Simulation summary

With LAK on r2SCAN geometries, we obtain for an O atom (bonded to 1 In and 2 Ga; 3.66 Å from the defect) at interstitial H (charge -1; as a hydroxyl; nearest metals Ga at 2.4 Å, In at 2.5 Å, In at 2.6 Å, In at 2.8 Å and Ga at 3.0 Å) in low-density non-crystalline InGaZnO4 (mass density 4.75 g/cm³) (remark: such values missed their lab check; a learned potential made the glass; it may ionize in a larger cell; metals trap two of the electrons, and in HSE06 such forms are almost never as stable as charge +1) a ¹⁷O quadrupolar coupling constant C_Q of 4.89 MHz.
Calculations on an O atom (bonded to 3 In and 1 Zn; 3.08 Å from the defect) at an O vacancy holding one H (charge -1; as H on metal; the missing O was bonded to 1 In and 2 Zn; nearest metals Zn at 1.9 Å, Zn at 2.3 Å, Zn at 2.9 Å, In at 2.9 Å and Zn at 3.3 Å) in amorphous In-Ga-Zn oxide (In:Ga:Zn = 1:1:2) with DFT-r2SCAN (remark: such values missed their lab check; a learned potential made the glass; it may ionize in a larger cell; metals trap two of the electrons, and in HSE06 such forms are almost never as stable as charge +1; includes a lasting rearrangement of the glass) yield a ¹⁷O quadrupolar coupling constant C_Q of -2.38 MHz and a η (EFG) of 0.52.
Calculations on an O atom (bonded to 2 Ga and 1 Zn at 1.81 to 1.93 Å) in amorphous indium gallium zinc oxide with an atomic ratio of In:Ga:Zn = 2:2:1 (melt-quench model no. 1, without defects) with HSE06 on r2SCAN geometries (remark: such values missed their lab check; a learned potential made the glass) yield a ¹⁷O quadrupolar coupling constant C_Q of 5.96 MHz.
With HSE06 on r2SCAN geometries, we obtain for an O atom (bonded to 2 In and 2 Zn; 2.72 Å from the defect) at an O vacancy holding one H (charge -1; as H on metal; the missing O was bonded to 3 In; nearest metals In at 2.1 Å, In at 2.1 Å, In at 2.2 Å, Ga at 3.3 Å and In at 3.3 Å) in amorphous indium gallium zinc oxide with an atomic ratio of In:Ga:Zn = 2:1:2 (remark: such values missed their lab check; a learned potential made the glass; metals trap two of the electrons, and in HSE06 such forms are almost never as stable as charge +1) a ¹⁷O quadrupolar coupling constant C_Q of 1.76 MHz.
With LAK on r2SCAN geometries, we obtain for an O atom (bonded to 2 In and 2 Zn; to 2 In and 1 Zn without the defect; 3.48 Å from the defect) at an O vacancy (charge 0; the missing O was bonded to 2 In and 2 Zn; nearest metals Zn at 1.5 Å, In at 1.9 Å, In at 2.4 Å, Zn at 2.6 Å and Zn at 3.0 Å) in amorphous In-Zn oxide (In:Zn = 1:3) (remark: such values missed their lab check; a learned potential made the glass; it may ionize in a larger cell; includes a lasting rearrangement of the glass; the sign means little, as η is near 1) a ¹⁷O quadrupolar coupling constant C_Q of -3.02 MHz.
With LAK on r2SCAN geometries, we obtain for an O atom (bonded to 2 In and 2 Zn; 3.26 Å from the defect) at interstitial H (charge -1; as H on metal; nearest metals Ga at 1.9 Å, In at 2.0 Å, Zn at 2.5 Å, In at 3.0 Å and In at 3.1 Å) in amorphous indium gallium zinc oxide with an atomic ratio of In:Ga:Zn = 2:1:1 (remark: such values missed their lab check; a learned potential made the glass; usually not the lowest form at this charge) a ¹⁷O quadrupolar coupling constant C_Q of -0.81 MHz.
With LAK on r2SCAN geometries, we obtain for an O atom (bonded to 1 Ga and 3 Zn; 3.72 Å from the defect) at interstitial H (charge +1; as a hydroxyl; nearest metals Zn at 2.5 Å, Zn at 2.5 Å, Zn at 2.7 Å, Zn at 2.9 Å and Zn at 3.2 Å) in amorphous GaZnO_x (Ga/Zn = 1/2) (remark: such values missed their lab check; a learned potential made the glass; includes a lasting rearrangement of the glass) a ¹⁷O quadrupolar coupling constant C_Q of 2.93 MHz.
With HSE06 on r2SCAN geometries, we obtain for an O atom (bonded to 2 In and 2 Ga; 2.84 Å from the defect) at an O vacancy (charge +2; the missing O was bonded to 2 In and 1 Ga; nearest metals In at 2.1 Å, In at 2.2 Å, Ga at 2.2 Å, In at 3.2 Å and In at 3.9 Å) in amorphous indium gallium zinc oxide with an atomic ratio of In:Ga:Zn = 4:1:1 (remark: such values missed their lab check; a learned potential made the glass) a ¹⁷O quadrupolar coupling constant C_Q of -3.09 MHz.
With DFT-r2SCAN, we obtain for an O atom (bonded to 2 In and 2 Zn; 2.93 Å from the defect) at an O vacancy (charge 0; the missing O was bonded to 3 In and 1 Zn; nearest metals Zn at 1.8 Å, In at 2.1 Å, In at 2.6 Å, In at 2.7 Å and Ga at 3.1 Å) in amorphous In-Ga-Zn oxide (In:Ga:Zn = 4:2:3) (remark: such values missed their lab check; a learned potential made the glass; the sign means little, as η is near 1) a ¹⁷O quadrupolar coupling constant C_Q of -1.37 MHz and a η (EFG) of 0.93.
With DFT-r2SCAN, we obtain for an O atom (bonded to 3 In and 1 Zn; 3.31 Å from the defect) at interstitial H (charge -1; as a hydroxyl; nearest metals Zn at 2.2 Å, In at 2.6 Å, Zn at 2.9 Å, In at 3.1 Å and In at 3.1 Å) in amorphous InZnO_x (In/Zn = 2/1) (remark: such values missed their lab check; a learned potential made the glass; the structure isn't a minimum in HSE06; it may ionize in a larger cell; metals trap two of the electrons, and in HSE06 such forms are almost never as stable as charge +1; includes a lasting rearrangement of the glass) a ¹⁷O quadrupolar coupling constant C_Q of 3.14 MHz and a η (EFG) of 0.23.
With HSE06 on r2SCAN geometries, we obtain for an O atom (bonded to 4 In at 2.10 to 2.45 Å) in amorphous InGaO_x (In/Ga = 3/1) (melt-quench model no. 2, without defects) (remark: such values missed their lab check; a learned potential made the glass) a ¹⁷O quadrupolar coupling constant C_Q of 4.68 MHz.
Calculations on an O atom (bonded to 2 In and 2 Zn; 3.21 Å from the defect) at interstitial H (charge -1; as a hydroxyl; nearest metals Zn at 2.5 Å, Zn at 2.6 Å, Zn at 2.7 Å, In at 2.8 Å and Zn at 3.0 Å) in amorphous In-Zn oxide (In:Zn = 1:1) with HSE06 on r2SCAN geometries (remark: such values missed their lab check; a learned potential made the glass; it may ionize in a larger cell; metals trap two of the electrons, and in HSE06 such forms are almost never as stable as charge +1; includes a lasting rearrangement of the glass) yield a ¹⁷O quadrupolar coupling constant C_Q of 3.78 MHz.